{"formula": "amorphous In-Zn-O with In:Zn = 1:1", "case": "O atom (bonded to 3 In and 1 Zn; 3.94 Å from the defect) at interstitial H (charge -1; as H on metal; nearest metals Zn at 1.7 Å, Zn at 1.8 Å, Zn at 2.8 Å, Zn at 3.1 Å and In at 3.5 Å)", "xc": "DFT (r2SCAN)", "remark": "not checked against measurements; a learned potential made the glass; usually not the lowest form at this charge; without the cell's charged background, about 0.2 eV higher per unit of positive charge; with the core hole its sign may differ", "initial-state O 1s binding energy relative to the average for oxygen in the defect-free film [eV]": -0.21, "O 1s binding energy shift in the initial-state approximation, relative to the same atom without the defect [eV]": -0.07}
{"formula": "amorphous In-Ga-Zn-O (In:Ga:Zn = 1:4:1)", "case": "O atom (bonded to 1 In and 2 Ga; 3.07 Å from the defect) at an O vacancy holding one H (charge +1; as H on metal; the missing O was bonded to 2 Ga and 1 Zn; nearest metals Ga at 1.7 Å, Ga at 2.2 Å, Zn at 2.7 Å, Ga at 2.9 Å and Ga at 3.5 Å)", "xc": "DFT (r2SCAN)", "remark": "not checked against measurements; a learned potential made the glass; without the cell's charged background, about 0.2 eV higher per unit of positive charge; with the core hole its sign may differ", "initial-state O 1s binding energy relative to the average for oxygen in the defect-free film [eV]": 0.31, "O 1s binding energy shift in the initial-state approximation, relative to the same atom without the defect [eV]": -0.01}
{"formula": "amorphous In-Ga-O with In:Ga = 1:5", "case": "O atom (bonded to 2 In and 2 Ga; 3.95 Å from the defect) at interstitial H (charge +1; as a hydroxyl; nearest metals Ga at 2.4 Å, In at 2.6 Å, Ga at 2.7 Å, Ga at 2.9 Å and Ga at 3.0 Å)", "xc": "DFT (r2SCAN)", "remark": "not checked against measurements; a learned potential made the glass; without the cell's charged background, about 0.2 eV higher per unit of positive charge; with the core hole its sign may differ", "initial-state O 1s binding energy relative to the average for oxygen in the defect-free film [eV]": 0.28, "O 1s binding energy shift in the initial-state approximation, relative to the same atom without the defect [eV]": 0.09}
{"formula": "amorphous In-Ga-O with In:Ga = 3:1", "case": "O atom (bonded to 3 In and 1 Ga; 2.67 Å from the defect) at an O vacancy with one H 3.6 Å away (charge -1; as H on metal; the missing O was bonded to 3 In and 1 Ga; the metals nearest to the vacant site are Ga at 1.3 Å, In at 1.7 Å, In at 2.6 Å, In at 2.6 Å and In at 3.7 Å)", "xc": "DFT (r2SCAN)", "remark": "not checked against measurements; a learned potential made the glass; metals trap two of the electrons, and in HSE06 such forms are almost never as stable as charge +1; without the cell's charged background, about 0.2 eV higher per unit of positive charge; with the core hole its sign may differ", "initial-state O 1s binding energy relative to the average for oxygen in the defect-free film [eV]": 0.27, "O 1s binding energy shift in the initial-state approximation, relative to the same atom without the defect [eV]": 0.07}
{"formula": "amorphous In-Ga-Zn-O (In:Ga:Zn = 1:3:2)", "case": "O atom (bonded to 2 Ga and 1 Zn; 2.25 Å from the defect) at interstitial H (charge +1; as a hydroxyl; nearest metals Ga at 2.4 Å, Zn at 2.6 Å, In at 3.0 Å, Ga at 3.1 Å and Zn at 3.3 Å)", "xc": "DFT (r2SCAN)", "remark": "not checked against measurements; a learned potential made the glass; without the cell's charged background, about 0.2 eV higher per unit of positive charge; with the core hole its sign may differ", "initial-state O 1s binding energy relative to the average for oxygen in the defect-free film [eV]": 0.86, "O 1s binding energy shift in the initial-state approximation, relative to the same atom without the defect [eV]": 0.65}
{"formula": "amorphous Ga-Zn-O with Ga:Zn = 1:1", "case": "O atom (neighbours Ga at 1.85 Å (which has 4 O), Ga at 1.89 Å (4 O), Ga at 1.98 Å (3 O); 3.07 Å from the defect) at an O vacancy (charge 0; the missing O was bonded to 1 Ga and 3 Zn; nearest metals Zn at 1.6 Å, Ga at 1.6 Å, Zn at 1.8 Å, Ga at 3.0 Å and Zn at 3.0 Å)", "xc": "DFT (r2SCAN)", "remark": "not checked against measurements; a learned potential made the glass; with the core hole its sign may differ", "initial-state O 1s binding energy relative to the average for oxygen in the defect-free film [eV]": 0.43, "O 1s binding energy shift in the initial-state approximation, relative to the same atom without the defect [eV]": -0.25}
{"formula": "amorphous In-Zn-O with In:Zn = 1:2", "case": "O atom (bonded to 2 In and 2 Zn; 3.79 Å from the defect) at two interstitial H from a split H2 (charge 0; as one H on metal and a hydroxyl; the metals nearest to either H are Zn at 1.6 Å, Zn at 2.4 Å, Zn at 2.4 Å, Zn at 2.5 Å and In at 2.6 Å)", "xc": "DFT (r2SCAN)", "remark": "not checked against measurements; a learned potential made the glass; with the core hole its sign may differ", "initial-state O 1s binding energy relative to the average for oxygen in the defect-free film [eV]": 0.17, "O 1s binding energy shift in the initial-state approximation, relative to the same atom without the defect [eV]": 0.08}
{"formula": "amorphous In-Zn-O with In:Zn = 1:3", "case": "O atom (bonded to 2 In and 2 Zn; 3.31 Å from the defect) at an O vacancy holding one H (charge -1; as H on metal; the missing O was bonded to 3 In and 1 Zn; nearest metals Zn at 1.8 Å, In at 1.9 Å, Zn at 2.0 Å, In at 2.8 Å and In at 3.7 Å)", "xc": "DFT (r2SCAN)", "remark": "not checked against measurements; a learned potential made the glass; it may ionize in a larger cell; metals trap two of the electrons, and in HSE06 such forms are almost never as stable as charge +1; includes a lasting rearrangement of the glass; without the cell's charged background, about 0.2 eV higher per unit of positive charge; with the core hole its sign may differ", "initial-state O 1s binding energy relative to the average for oxygen in the defect-free film [eV]": -0.23, "O 1s binding energy shift in the initial-state approximation, relative to the same atom without the defect [eV]": -0.18}
{"formula": "amorphous InGaZnO4", "case": "O atom (bonded to 2 Ga and 1 Zn; to 1 In, 1 Ga and 1 Zn without the defect; 3.65 Å from the defect) at an O vacancy holding two H (charge 0; as one H on metal and a hydroxyl; the missing O was bonded to 3 In; nearest metals In at 2.0 Å, In at 2.2 Å, In at 2.3 Å, Zn at 3.0 Å and In at 3.2 Å)", "xc": "DFT (r2SCAN)", "remark": "not checked against measurements; a learned potential made the glass; includes a lasting rearrangement of the glass; with the core hole its sign may differ", "initial-state O 1s binding energy relative to the average for oxygen in the defect-free film [eV]": 0.45, "O 1s binding energy shift in the initial-state approximation, relative to the same atom without the defect [eV]": 0.46}
{"formula": "amorphous In-Ga-Zn oxide (In:Ga:Zn = 4:1:1)", "case": "O atom (bonded to 3 In and 1 Ga; 2.93 Å from the defect) at an O vacancy (charge +2; the missing O was bonded to 2 In and 1 Ga; nearest metals In at 2.3 Å, Ga at 2.6 Å, In at 2.8 Å, Zn at 3.0 Å and In at 3.8 Å)", "xc": "DFT (r2SCAN)", "remark": "not checked against measurements; a learned potential made the glass; without the cell's charged background, about 0.2 eV higher per unit of positive charge; with the core hole its sign may differ", "initial-state O 1s binding energy relative to the average for oxygen in the defect-free film [eV]": 0.19, "O 1s binding energy shift in the initial-state approximation, relative to the same atom without the defect [eV]": 0.32}
{"formula": "amorphous In-Zn-O with In:Zn = 5:1", "case": "O atom (bonded to 3 In; 3.80 Å from the defect) at interstitial H (charge +1; as a hydroxyl; nearest metals In at 2.6 Å, In at 2.7 Å, In at 2.8 Å, In at 2.9 Å and In at 3.0 Å)", "xc": "DFT (r2SCAN)", "remark": "not checked against measurements; a learned potential made the glass; without the cell's charged background, about 0.2 eV higher per unit of positive charge; with the core hole its sign may differ", "initial-state O 1s binding energy relative to the average for oxygen in the defect-free film [eV]": -0.13, "O 1s binding energy shift in the initial-state approximation, relative to the same atom without the defect [eV]": 0.10}
{"formula": "amorphous In-Ga-Zn-O (In:Ga:Zn = 2:1:1)", "case": "O atom (bonded to 1 In, 1 Ga and 1 Zn; 3.71 Å from the defect) at an O vacancy holding two H (charge +2; as one H on metal and a hydroxyl; the missing O was bonded to 1 In, 2 Ga and 1 Zn; nearest metals Ga at 1.7 Å, Zn at 2.0 Å, In at 2.2 Å, Ga at 2.9 Å and In at 3.8 Å)", "xc": "DFT (r2SCAN)", "remark": "not checked against measurements; a learned potential made the glass; without the cell's charged background, about 0.2 eV higher per unit of positive charge; with the core hole its sign may differ", "initial-state O 1s binding energy relative to the average for oxygen in the defect-free film [eV]": -0.08, "O 1s binding energy shift in the initial-state approximation, relative to the same atom without the defect [eV]": 0.13}
{"formula": "amorphous In-Ga-Zn-O (In:Ga:Zn = 1:2:1)", "case": "O atom (bonded to 2 Ga and 1 Zn; 3.25 Å from the defect) at an O vacancy holding one H (charge -1; as H on metal; the missing O was bonded to 1 In, 1 Ga and 1 Zn; nearest metals In at 1.6 Å, Zn at 1.9 Å, Ga at 2.1 Å, Ga at 3.1 Å and Ga at 3.3 Å)", "xc": "DFT (r2SCAN)", "remark": "not checked against measurements; a learned potential made the glass; it may ionize in a larger cell; metals trap two of the electrons, and in HSE06 such forms are almost never as stable as charge +1; includes a lasting rearrangement of the glass; without the cell's charged background, about 0.2 eV higher per unit of positive charge; with the core hole its sign may differ", "initial-state O 1s binding energy relative to the average for oxygen in the defect-free film [eV]": 0.16, "O 1s binding energy shift in the initial-state approximation, relative to the same atom without the defect [eV]": 0.02}
{"formula": "amorphous In-Ga oxide (In:Ga = 1:2)", "case": "O atom (bonded to 1 In and 2 Ga; 3.52 Å from the defect) at an O vacancy holding one H (charge -1; as H on metal; the missing O was bonded to 3 Ga; nearest metals Ga at 2.0 Å, Ga at 2.0 Å, Ga at 2.6 Å, In at 3.2 Å and Ga at 3.3 Å)", "xc": "DFT (r2SCAN)", "remark": "not checked against measurements; a learned potential made the glass; metals trap two of the electrons, and in HSE06 such forms are almost never as stable as charge +1; without the cell's charged background, about 0.2 eV higher per unit of positive charge; with the core hole its sign may differ", "initial-state O 1s binding energy relative to the average for oxygen in the defect-free film [eV]": -0.11, "O 1s binding energy shift in the initial-state approximation, relative to the same atom without the defect [eV]": -0.41}
{"formula": "amorphous In-Ga-Zn-O (In:Ga:Zn = 10:1:1)", "case": "O atom (of a hydroxyl; neighbours In at 2.12 Å (which has 5 O), Zn at 2.17 Å (4 O), In at 2.35 Å (6 O); H at 0.987 Å; 0.99 Å from the defect) at interstitial H (charge -1; as a hydroxyl; nearest metals In at 2.3 Å, Zn at 2.4 Å, In at 2.5 Å, In at 2.7 Å and In at 2.9 Å)", "xc": "DFT (r2SCAN)", "remark": "not checked against measurements; a learned potential made the glass; it may ionize in a larger cell; metals trap two of the electrons, and in HSE06 such forms are almost never as stable as charge +1; includes a lasting rearrangement of the glass; without the cell's charged background, about 0.2 eV higher per unit of positive charge; with the core hole its sign may differ", "initial-state O 1s binding energy relative to the average for oxygen in the defect-free film [eV]": 0.87, "O 1s binding energy shift in the initial-state approximation, relative to the same atom without the defect [eV]": 1.12}
{"formula": "amorphous Ga-Zn-O with Ga:Zn = 1:2", "case": "O atom (bonded to 3 Zn; to 1 Ga and 2 Zn without the defect; 2.56 Å from the defect) at an O vacancy (charge +2; the missing O was bonded to 1 Ga and 3 Zn; nearest metals Zn at 2.5 Å, Zn at 2.7 Å, Zn at 2.8 Å, Zn at 2.9 Å and Ga at 3.0 Å)", "xc": "DFT (r2SCAN)", "remark": "not checked against measurements; a learned potential made the glass; includes a lasting rearrangement of the glass; without the cell's charged background, about 0.2 eV higher per unit of positive charge; with the core hole its sign may differ", "initial-state O 1s binding energy relative to the average for oxygen in the defect-free film [eV]": -0.80, "O 1s binding energy shift in the initial-state approximation, relative to the same atom without the defect [eV]": -0.39}